In-Zn-O in the amorphous phase (In:Zn at. ratio 2:1), In atom (bonded to 4 O at 2.06 to 2.15 Å), pristine structure from quench run 4 / r2SCAN with semicore states (remark: such values missed their lab check, which had only other elements; a learned potential made the glass) / ¹¹⁵In NQCC (C_Q) 210 MHz
In-Ga-O in the amorphous phase (In:Ga at. ratio 2:1), In atom (with a share of the trapped electrons; neighbours O at 2.14, 2.20 and 2.38 Å; nearest metal In at 3.33 Å; 2.53 Å from the defect) at interstitial H (charge -1; as a hydroxyl; nearest metals Ga at 2.4 Å, In at 2.5 Å, In at 2.7 Å, In at 2.9 Å and In at 3.0 Å) / LAK on r2SCAN geometries (remark: such values missed their lab check, which had only other elements; a learned potential made the glass; the structure isn't a minimum in HSE06; it may ionize in a larger cell; metals trap two of the electrons, and in HSE06 such forms are almost never as stable as charge +1; the sign means little, as η is near 1) / ¹¹⁵In NQCC (C_Q) -271 MHz / electric-field-gradient (EFG) asymmetry η 0.86
In-Ga-Zn oxide (amorphous, 2:1:2 metal atomic ratio), In atom (bonded to 5 O; 3.37 Å from the defect) at interstitial H (charge -1; as H on metal; nearest metals Zn at 1.6 Å, In at 2.1 Å, In at 2.6 Å, In at 3.0 Å and In at 3.4 Å) / HSE06 on r2SCAN geometries (remark: such values missed their lab check, which had only other elements; a learned potential made the glass; usually not the lowest form at this charge) / ¹¹⁵In NQCC (C_Q) 133 MHz
amorphous In-Ga oxide (In:Ga = 1:5), In atom (with a share of the trapped electrons; neighbours O at 2.12, 2.13, 2.13 and 2.51 Å; nearest metal Ga at 2.53 Å; 3.01 Å from the defect) at interstitial H (charge -1; as a hydroxyl; nearest metals Ga at 2.2 Å, Ga at 2.4 Å, In at 2.7 Å, In at 3.0 Å and Ga at 3.2 Å) / LAK on r2SCAN geometries (remark: such values missed their lab check, which had only other elements; a learned potential made the glass; metals trap two of the electrons, and in HSE06 such forms are almost never as stable as charge +1; includes a lasting rearrangement of the glass) / ¹¹⁵In NQCC (C_Q) -301 MHz / electric-field-gradient (EFG) asymmetry η 0.24
amorphous In-Zn oxide (In:Zn = 5:1), In atom (bonded to 5 O; 3.69 Å from the defect) at an O vacancy holding two H (charge 0; as two H on metals; the missing O was bonded to 3 In; nearest metals In at 2.0 Å, In at 2.3 Å, In at 2.5 Å, Zn at 2.9 Å and In at 3.4 Å) / r2SCAN meta-GGA (remark: such values missed their lab check, which had only other elements; a learned potential made the glass) / ¹¹⁵In NQCC (C_Q) 120 MHz / electric-field-gradient (EFG) asymmetry η 0.34
In-Ga-O in the amorphous phase (In:Ga at. ratio 3:1), In atom (bonded to 6 O; 3.12 Å from the defect) at interstitial H (charge -1; as H on metal; nearest metals In at 1.8 Å, In at 2.0 Å, Ga at 2.9 Å, In at 3.1 Å and In at 3.3 Å) / HSE06 on r2SCAN geometries (remark: such values missed their lab check, which had only other elements; a learned potential made the glass; usually not the lowest form at this charge) / ¹¹⁵In NQCC (C_Q) -167 MHz
In-Ga-Zn oxide (amorphous, 10:1:1 metal atomic ratio), In atom (bonded to 6 O; 3.81 Å from the defect) at an O vacancy (charge +2; the missing O was bonded to 2 In and 1 Zn; nearest metals Zn at 1.9 Å, In at 2.2 Å, In at 2.3 Å, In at 3.2 Å and In at 3.5 Å) / LAK on r2SCAN geometries (remark: such values missed their lab check, which had only other elements; a learned potential made the glass) / ¹¹⁵In NQCC (C_Q) 197 MHz
amorphous phase of InGaZnO$_4$ (3 K/ps quench), In atom (bonded to 5 O; 3.53 Å from the defect) at an O vacancy holding one H (charge -1; as H on metal; the missing O was bonded to 2 In and 1 Zn; nearest metals In at 1.8 Å, In at 1.9 Å, Zn at 2.2 Å, Ga at 3.3 Å and Zn at 3.5 Å) / r2SCAN meta-GGA (remark: such values missed their lab check, which had only other elements; a learned potential made the glass; it may ionize in a larger cell; metals trap two of the electrons, and in HSE06 such forms are almost never as stable as charge +1) / ¹¹⁵In NQCC (C_Q) 273 MHz / electric-field-gradient (EFG) asymmetry η 0.37